Simulation summary

With DFT-PBEsol, we obtain for Mg-doped Σ7 (111) twist grain boundary in fcc Cu (segregant areal density 0.86 nm^-2) (remark: the same calculation in r2SCAN missed its lab check) a most negative segregation energy among the sites, from the most stable site in bulk Cu (negative = attractive) of -0.22 eV.

Calculations on Al diffusion along the coincidence interface of Cu(111) with two sheets of graphene (12:13 surface unit cell match, twist angle 16.1°, graphene strain -1.5% and -1.5%) with rev-vdW-DF2 (remark: the same calculation in r2SCAN missed its lab check; an idealized interface) yield a segregation energy from the energetically most favorable site in bulk copper (negative if exothermic) of -0.08 eV.